First-principles data

## Mg₄In [I4/m, No. 87]
DFT (r2SCAN) results
G: 21.4 GPa
elastic modulus (E): 55.0 GPa
Poisson's ratio: 0.29
density ρ: 3.14 g cm⁻³
hydrostatic bulk modulus: 43.0 GPa
A^U: 0.13

## C₁₄H₁₈O₁₀S₂ [P1̄, No. 2]
r2SCAN+rVV10 results
G: 7.7 GPa
elastic modulus (E): 19.4 GPa
Poisson's ratio: 0.26
density ρ: 1.58 g cm⁻³
hydrostatic bulk modulus: 11.8 GPa
A^U: 2.2

## GdTi₂O₅ [Pbam, No. 55]
r2SCAN+U results
G: 70.6 GPa
elastic modulus (E): 184 GPa
Poisson's ratio: 0.31
density ρ: 5.77 g cm⁻³
hydrostatic bulk modulus: 154 GPa
A^U: 0.50

## FeNiCu2 [P4mm]
DFT (r2SCAN) results
G: 69.5 GPa
elastic modulus (E): 184 GPa
Poisson's ratio: 0.32
density ρ: 8.83 g cm⁻³
hydrostatic bulk modulus: 174 GPa
A^U: 1.6

## HoFeGe₂ [P2₁/m, No. 11]
DFT (r2SCAN) results
G: 41.5 GPa
elastic modulus (E): 109 GPa
Poisson's ratio: 0.31
density ρ: 8.44 g cm⁻³
hydrostatic bulk modulus: 94.2 GPa
A^U: 0.41

## ZrNiZn₄ [Pmma, No. 51]
DFT (r2SCAN) results
G: 49.4 GPa
elastic modulus (E): 131 GPa
Poisson's ratio: 0.32
density ρ: 7.68 g cm⁻³
hydrostatic bulk modulus: 123 GPa
A^U: 2.7

## TlCdCl₃ [Pnma, No. 62]
r2SCAN+rVV10 results
G: 12.3 GPa
elastic modulus (E): 32.3 GPa
Poisson's ratio: 0.32
density ρ: 5.46 g cm⁻³
hydrostatic bulk modulus: 29.5 GPa
A^U: 0.49
expt.: TlCdCl3 (phase not stated): density 5.31 g/cm³

## Sc3Ni2Pd [P4/mmm]
DFT (r2SCAN) results
G: 47.1 GPa
elastic modulus (E): 125 GPa
Poisson's ratio: 0.32
density ρ: 6.08 g cm⁻³
hydrostatic bulk modulus: 118 GPa
A^U: 0.02

## Sc4Ni2PdZn [R-3m]
DFT (r2SCAN) results
G: 34.6 GPa
elastic modulus (E): 93.8 GPa
Poisson's ratio: 0.36
density ρ: 5.77 g cm⁻³
hydrostatic bulk modulus: 108 GPa
A^U: 0.39

## SrGaGeH [P3m1, No. 156]
DFT (r2SCAN) results
G: 43.7 GPa
elastic modulus (E): 103 GPa
Poisson's ratio: 0.18
density ρ: 5.00 g cm⁻³
hydrostatic bulk modulus: 50.4 GPa
A^U: 0.83

## Nb3Zn3N [Fd-3m]
DFT (r2SCAN) results
G: 110 GPa
elastic modulus (E): 275 GPa
Poisson's ratio: 0.25
density ρ: 8.28 g cm⁻³
hydrostatic bulk modulus: 185 GPa
A^U: 0.03

## Ag₇Zn₂Ga₂ [Imm2, No. 44]
DFT (r2SCAN) results
G: 20.5 GPa
elastic modulus (E): 57.4 GPa
Poisson's ratio: 0.40
density ρ: 9.28 g cm⁻³
hydrostatic bulk modulus: 96.2 GPa
A^U: 2.9